Computed values

crystal & system & theory & remark & result \\
\hline
S on Pd's site in free-standing monolayer PdS2 (pentagonal) & - & HSE06 & such sites, shapes and spins missed their lab check & net magnetic moment from spin at q = +1 1 μ_B; net magnetic moment from spin at q = 0 0.0 μ_B; net magnetic moment from spin at q = -1 1 μ_B \\
O vacancy with added N near the amorphous HfO$_2$/amorphous In$_2$O$_3$ interface & 5.4 Å deep in a-HfO$_2$, measured from interface 1 & HSE06 & one site in one model; the defect moves or rebonds away from this site & integrated spin density in charge state +4 1 μ_B; minimum bond length at the N atom (N–O bond), charge state +4 1.297 Å; intrinsic atomic orbital charge, N atom, q = +4 0.14 e; largest atomic Hirshfeld spin population, on N, charge state +4 0.56 μ_B \\
an O vacancy near the interface of amorphous Al2O3 on amorphous In3GaZn2O8 & 2.6 Å into the amorphous In3GaZn2O8 from interface 1, at a site bonded to 3 In + 1 Zn & HSE06 & one site in one model; the defect moves or rebonds away from this site & integrated spin density in charge state +2 0.00 μ_B; d$_{min}$(Zn-In) across the vacancy, q = +2 3.46 Å \\
single hydrogen atom on a suspended graphene membrane with one carbon atom missing & at the landing position & HSE06-D3(BJ) on r²SCAN+rVV10 geometries & - & total spin magnetic moment 1 μ_B \\
near-interface O vacancy in Al$_2$O$_3$/Al$_{0.25}$Ga$_{0.75}$N(0001) & 1.1 Å into amorphous Al$_2$O$_3$ from interface 2 (N face, (000$\bar{1}$), of Al$_{0.25}$Ga$_{0.75}$N), site bonded to 3 Al & HSE06 & one site in one model; the defect moves or rebonds away from this site & integrated spin density in charge state +1 1 μ_B; minimum Al–Al distance across the vacancy (q = +1) 2.99 Å; largest atomic Hirshfeld spin population, on Ga, charge state +1 0.17 μ_B \\
near-interface O vacancy in Si$_4$O$_5$N$_2$/Si(001) & 0.6 Å into Si from interface 2, 2-fold Si-coordinated site & HSE06 & one site in one model & integrated spin density in charge state 0 0.00 μ_B; minimum Si–Si distance across the vacancy (q = 0) 2.38 Å \\
a C vacancy near the interface of SiO2 on the polar faces of 4H-SiC & 3.8 Å into the 4H-SiC from interface 1, the Si face, (0001), of 4H-SiC against SiO2, at a site bonded to 4 Si & HSE06 & one site in one model & integrated spin density in charge state -2 0.00 μ_B; minimum Si–Si distance across the vacancy (q = -2) 2.49 Å \\
near-interface N vacancy in Si$_3$N$_4$/Si(111) & at a depth of 2.2 Å in amorphous Si$_3$N$_4$ from interface 2, 3-fold coordinated by Si & HSE06 & one site in one model & integrated spin density in charge state -1 0.00 μ_B; minimum Si–Si distance across the vacancy (q = -1) 2.32 Å \\
interstitial H near the interface of pseudomorphic Al0.25Ga0.75N on GaN(0001) & 5.3 Å into the GaN from interface 1, the Ga face, (0001), of GaN against Al0.25Ga0.75N, bonded to 1 N at charge +1, bonded to 3 Ga at charge -1 & HSE06 & one site in one model & integrated spin density in charge state -1 0.00 μ_B; minimum bond length at the H atom (H–Ga bond), charge state -1 1.83 Å; intrinsic atomic orbital charge, H atom, q = -1 -0.25 e \\
vacancy of S in free-standing monolayer MoSSe (Janus 2H) & - & HSE06 & such sites, shapes and spins missed their lab check & net magnetic moment from spin at q = +1 1 μ_B; net magnetic moment from spin at q = 0 0.0 μ_B \\
a Ga vacancy with added 3 H near the interface of amorphous Al2O3 on amorphous InGa3Zn2O8 & 2.2 Å into the amorphous InGa3Zn2O8 from interface 1 & HSE06 & one site in one model & integrated spin density in charge state +3 1 μ_B; largest atomic Hirshfeld spin population, on O, charge state +3 0.58 μ_B \\
Si-site vacancy near SiO$_2$ on Si(001), model #3 & 8.8 Å into Si from interface 2, 4-fold Si-coordinated site & HSE06 & one site in one model & integrated spin density in charge state +2 0.00 μ_B; minimum Si–Si distance across the vacancy (q = +2) 3.10 Å \\
an As dangling bond (backed by one Al, one Ga and one In) with O in place of the As near the interface of Al2O3 on As-terminated In0.5Ga0.5As(001) & 0.8 Å into the In0.5Ga0.5As from interface 2, the lower As-terminated (001) face of In0.5Ga0.5As against Al2O3 & HSE06 & one site in one model & integrated spin density in charge state 0 0.00 μ_B; minimum bond length at the O atom (O–Al bond), charge state 0 1.731 Å; intrinsic atomic orbital charge, O atom, q = 0 -0.87 e \\
near-interface N vacancy in Si$_2$N$_2$O/Si(001) & at a depth of 4.6 Å in amorphous Si$_2$N$_2$O from interface 2, 3-fold coordinated by Si & HSE06 & one site in one model & integrated spin density in charge state 0 1 μ_B; minimum Si–Si distance across the vacancy (q = 0) 2.24 Å; largest atomic Hirshfeld spin population, on Si, charge state 0 0.50 μ_B \\
Cl on S's site with added H near the interface of amorphous HfO2 on monolayer MoS2 & distance to interface 1 = 1.3 Å, in 1L-MoS$_2$ & HSE06+D3(BJ) & one site in one model & integrated spin density in charge state -1 1 μ_B; largest atomic Hirshfeld spin population, on Mo, charge state -1 0.62 μ_B \\
Sn-substitutional Mg in freestanding ML 1T-SnSe$_2$ & - & HSE06 & such sites, shapes and spins missed their lab check & net magnetic moment from spin at q = +2 0.0 μ_B; shortest Mg–Se bond length, charge state +2 2.63 Å; Bader net charge on magnesium in charge state +2 1.65 e; net magnetic moment from spin at q = +1 1 μ_B; shortest Mg–Se bond length, charge state +1 2.59 Å; Bader net charge on magnesium in charge state +1 1.64 e \\
near-interface V_O, SiO$_2$ on Si-strained Si$_{0.75}$Ge$_{0.25}$(110) & at a depth of 3.4 Å in amorphous SiO$_2$ from interface 2, 2-fold coordinated by Si & HSE06 & one site in one model & integrated spin density in charge state +2 0.00 μ_B; minimum Si–Si distance across the vacancy (q = +2) 5.35 Å \\
O vacancy near the interface of Hf$_{0.5}$Zr$_{0.5}$O$_2$/SiO$_2$ on the (001) surface of Si & 2.8 Å into the amorphous Hf0.5Zr0.5O2 from interface 3, the second interface of SiO2 with Hf0.5Zr0.5O2, at a site bonded to 1 Hf + 3 Zr & HSE06 & one site in one model & integrated spin density in charge state 0 0.00 μ_B; d$_{min}$(Hf-Zr) across the vacancy, q = 0 3.25 Å \\
near-interface N_O plus H in an a-HfO$_2$/a-InGa$_3$Zn$_2$O$_8$ stack & 6.4 Å deep in a-InGa$_3$Zn$_2$O$_8$, measured from interface 1 & HSE06 & one site in one model; its depth differs with its charge & integrated spin density in charge state +2 0.00 μ_B \\
Fe_i (intralayer) in free-standing monolayer 2H-MoTe$_2$ & - & HSE06 & such sites, shapes and spins missed their lab check & net magnetic moment from spin at q = +2 2 μ_B; shortest Fe–Mo bond length, charge state +2 2.40 Å; Bader net charge on iron in charge state +2 0.26 e; net magnetic moment from spin at q = +1 3 μ_B; shortest Fe–Mo bond length, charge state +1 2.37 Å; Bader net charge on iron in charge state +1 0.25 e \\
single Bi atom on freestanding 1T-PtS$_2$ monolayer with one S vacancy in the top S layer & transition state for permeation through the layer & r²SCAN+rVV10 & - & total magnetic moment 1 μ_B \\
Si dangling bond (backed by two Si and one O) with added Cl near the interface of La-doped HfO2/SiO2 on Si(001) & depth 0.4 Å in the Si, lower (001) face against SiO$_2$, interface 4 & HSE06 & one site in one model & integrated spin density in charge state 0 0.00 μ_B; minimum bond length at the Cl atom (Cl–Si bond), charge state 0 2.045 Å; intrinsic atomic orbital charge, Cl atom, q = 0 -0.28 e \\
one excess Mg atom in amorphous Si-rich silicon nitride (SiN) hydrogenated to 13 at.% H & q = +1, ensemble mean over amorphous models, lowest-energy site in each & r²SCAN & the glass is a bond-switching model; charge or spin leaves the guest in some cells; the guest binds to a flaw of the glass in some cells & total magnetic moment 1 μ_B \\
Si dangling bond (backed by two Ge and one Si) with added S near the interface of HfO2/SiO2 on Si0.75Ge0.25(001) strained to Si & depth 0.6 Å in Si$_{0.75}$Ge$_{0.25}$, interface 4 = lower (001) Si$_{0.75}$Ge$_{0.25}$ face meeting SiO$_2$ & HSE06 & one site in one model; the passivant also bonds to other atoms & integrated spin density in charge state +1 0.00 μ_B; minimum bond length at the S atom (S–Si bond), charge state +1 2.052 Å; intrinsic atomic orbital charge, S atom, q = +1 -0.25 e \\
Sn-substitutional Cd in freestanding ML 1T-SnS$_2$ & - & HSE06 & such sites, shapes and spins missed their lab check & net magnetic moment from spin at q = 0 0.0 μ_B; shortest Cd–S bond length, charge state 0 2.57 Å; Bader net charge on cadmium in charge state 0 0.95 e; net magnetic moment from spin at q = -1 1 μ_B; shortest Cd–S bond length, charge state -1 2.61 Å; Bader net charge on cadmium in charge state -1 0.97 e \\
S-substitutional Ag in freestanding ML 2H-MoS$_2$ & - & HSE06 & such sites, shapes and spins missed their lab check & net magnetic moment from spin at q = -1 2 μ_B; shortest Ag–Mo bond length, charge state -1 2.85 Å; Bader net charge on silver in charge state -1 0.16 e \\
N on an outer site of S in free-standing monolayer TiS3 & - & HSE06 & such sites, shapes and spins missed their lab check & net magnetic moment from spin at q = -1 0.0 μ_B; shortest N–S bond length, charge state -1 1.71 Å; Bader net charge on nitrogen in charge state -1 -1.18 e \\
interstitial O near the interface of amorphous HfO2 on amorphous SiO2 & 1.8 Å into the amorphous HfO2 from interface 2, bonded to 4 Hf at charge +2, bonded to 2 Hf + 1 Si at charge -2 & HSE06 & one site in one model; the defect moves or rebonds away from this site; its depth differs with its charge & integrated spin density in charge state -2 0.00 μ_B; minimum bond length at the O atom (O–Si bond), charge state -2 1.617 Å; intrinsic atomic orbital charge, O atom, q = -2 -0.88 e \\
O vacancy near the interface between monoclinic ZrO$_2$(001) and amorphous SiO$_2$, ZrO$_2$ on top & interface 1 + 1.5 Å into m-ZrO$_2$, 3 zirconium neighbours & HSE06 & one site in one model & integrated spin density in charge state 0 0.00 μ_B; minimum Zr–Zr distance across the vacancy (q = 0) 3.37 Å \\
H interstitial near the Al$_2$O$_3$/4H-SiC(0001) interface & 2.5 Å into the 4H-SiC from interface 1, the Si face, (0001), of 4H-SiC against Al2O3, bonded to 1 C + 1 Si at charge +1, bonded to 3 Si at charge -1 & HSE06 & one site in one model; its depth differs with its charge & integrated spin density in charge state +1 0.00 μ_B; minimum bond length at the H atom (H–C bond), charge state +1 1.129 Å; intrinsic atomic orbital charge, H atom, q = +1 0.30 e \\
isolated F adatom on an unsupported 1T-ZrSe$_2$ monolayer & - & HSE06 & such sites, shapes and spins missed their lab check & net magnetic moment from spin at q = +1 0.0 μ_B; shortest F–Zr bond length, charge state +1 1.95 Å; height of the F atom above the outermost atomic plane (q = +1) 0.76 Å; Bader net charge on fluorine in charge state +1 -0.71 e; net magnetic moment from spin at q = -1 0.0 μ_B; shortest F–Zr bond length, charge state -1 1.93 Å \\
V_O + 2 H near the a-SiO$_2$/a-InGaZnO$_4$ interface & 1.6 Å deep in a-SiO$_2$, measured from interface 1 & HSE06 & one site in one model & integrated spin density in charge state 0 0.00 μ_B \\